[HSEsol] (100)-oriented Na2InGaSe4 surface (I-4), 16.8-Å-thick slab: electron affinity = 3.88 eV
[LDA] zirconium disulphide (ZrS2), Se dopant on a S site (Se_S) in a sheet, x_Se = 3.12%: electron affinity = 5.44 eV
[TASK] scandium orthoniobate (ScNbO4) (C2/c), (010) surface plane, 10.5-Å-thick slab (remark: doubtful: the cells may differ in a second way, such as a distortion that only some of them made, so their differences needn't come from the stated change): electron affinity = 2.37 eV
[r²SCAN] (010)-oriented Rb2H2Te surface (C2/c), 8.9-Å-thick slab: electron affinity = 1.02 eV
[WC] (010)-oriented Cd4HgS5 surface (Imm2), 10.3-Å-thick slab: electron affinity = 4.42 eV
[r²SCAN] (100)-oriented HgGeSe surface (Pmn21), 11.6-Å-thick slab: electron affinity = 4.09 eV
[HISS] KLiS (P4/nmm), (100) surface, 8.5 Å film: electron affinity = 1.23 eV
[HSEsol] In2PSb (C2), (100) surface, 10.9 Å film (remark: doubtful: the k-mesh, or the interpolation on it, may be too coarse): electron affinity = 3.87 eV
[r²SCAN] ScInS2, (11-20) film, about 7 Å thick (on the ordered crystal's own axes), with O for the outermost S: electron affinity = 3.10 eV
[HSE06@PBE] (010)-oriented InGa3P2As2 surface (Cm), 10.0-Å-thick slab: electron affinity = 3.95 eV
[MS0] Pb2SnSeTe2 (P3m1), (11-20) surface, 11.1 Å film: electron affinity = 3.95 eV
[PBEsol] (100)-oriented MgCd4O5 surface (I-4), 7.8-Å-thick slab: electron affinity = 5.30 eV
[r2SCAN+D3(BJ)-ATM] Al2O3 (C2/c), (010) surface, 5.7 Å film: electron affinity = 3.22 eV; vs measured: Al2O3 (amorphous): electron affinity 3 eV
[HISS+SOC] Sb4S2SeTe3 (Cm), atomically thin sheet, 2-layer (remark: doubtful): electron affinity = 6.05 eV
[r2SCAN+D3(BJ)] Pt4S3Se5 (Pm), sheet, 2 layers (remark: doubtful): electron affinity = 4.60 eV
[r²SCAN] (010)-oriented Ba2Zn2PAsO surface (Cm), 8.1-Å-thick slab: electron affinity = 2.48 eV
[HISS] (010)-oriented Sr2SbSnP surface (P21/m), 17.6-Å-thick slab: electron affinity = 3.35 eV
[HSE06] (100)-oriented Ba2ZnBi2 surface (Cmc21), 9.7-Å-thick slab: electron affinity = 2.90 eV
[HISS+SOC] BaCuBSe3 (C2/m), (001) surface, 7.1 Å film: electron affinity = 2.79 eV
[HSE06] strontium metavanadate (SrV2O6) (C2/c), (001) surface plane, 8.4-Å-thick slab: electron affinity = 3.38 eV
[r²SCAN] YMoO3 (Pnma), (100) surface, 5.9 Å film (remark: not the ground state; doubtful: the cell's symmetry or starting geometry may have kept it from a lower structure): electron affinity = 3.43 eV
[HISS] (100)-oriented La2PdO2 surface (I4/mmm), 7.9-Å-thick slab: electron affinity = 2.29 eV
[BEEF-vdW] (11-20)-oriented LuBiO3 surface (R3c), 8.8-Å-thick slab: electron affinity = 3.55 eV
[r2SCAN+D3(BJ)] Sn2SSe3 (Cm), sheet, 1 layer (remark: doubtful): electron affinity = 5.18 eV